formula	space group	case	method	remark	result
Mg2Mo3O8	P63mc	interstitial O, in the growth that favours it most	r2SCAN with HSE06 band edges	further charges may be stable	defect formation energy at the valence band maximum (q = 0) 3.71 eV; defect formation energy at the valence band maximum (q = -1) 4.89 eV; defect formation energy at the valence band maximum (q = -2) 6.47 eV
UO2Cl2	Pnma	Cl on O's site, site 4c at 0.3 0.25 0.94, in equilibrium with the phases into which the crystal would decompose	r2SCAN with HSE06 band edges	-	defect formation energy at the valence band maximum (q = +1) -0.91 eV; defect formation energy at the valence band maximum (q = 0) 0.53 eV; defect formation energy at the valence band maximum (q = -1) 3.77 eV
Cd4Te3Se	R3m	Te vacancy, site 3a at 0 0 0.94, in the growth that favours it most	r2SCAN+rVV10 with HSE06 band edges	-	defect formation energy at the valence band maximum (q = +2) 0.29 eV; defect formation energy at the valence band maximum (q = 0) 1.50 eV; defect formation energy at the valence band maximum (q = -1) 2.96 eV; defect formation energy at the valence band maximum (q = -2) 4.28 eV
SnF4	I4/mmm	interstitial Li, in the growth that favours it most	r2SCAN+rVV10 with HSE06 band edges	further charges may be stable	defect formation energy at the valence band maximum (q = +1) -3.72 eV
benitoite-type BaO₉Si₄	-	aluminum substituting for silicon (Al(Si)), site 2c at 1/3 2/3 0, in the growth that favours it most	r2SCAN with HSE06 band edges	further charges may be stable	defect formation energy at the valence band maximum (q = 0) 1.38 eV; defect formation energy at the valence band maximum (q = -1) 2.86 eV
delafossite AgO₂Sc	-	scandium-site vacancy (V(Sc)), in equilibrium with the phases into which the crystal would decompose	r2SCAN with HSE06 band edges	further charges may be stable	defect formation energy at the valence band maximum (q = -2) 6.27 eV; defect formation energy at the valence band maximum (q = -3) 7.22 eV
CaAl4S7	Pmn21	interstitial Al, in the growth that favours it most	r2SCAN with HSE06 band edges	further charges may be stable	defect formation energy at the valence band maximum (q = +3) -4.72 eV; defect formation energy at the valence band maximum (q = +2) -3.82 eV; defect formation energy at the valence band maximum (q = +1) -1.56 eV; defect formation energy at the valence band maximum (q = 0) 2.23 eV; defect formation energy at the valence band maximum (q = -1) 6.00 eV
chalcopyrite zinc germanium arsenide	-	zinc on the germanium site (Zn(Ge)), in the growth that favours it most	r2SCAN with HSE06 band edges	further charges may be stable	defect formation energy at the valence band maximum (q = 0) 0.93 eV; defect formation energy at the valence band maximum (q = -1) 1.00 eV; defect formation energy at the valence band maximum (q = -2) 1.30 eV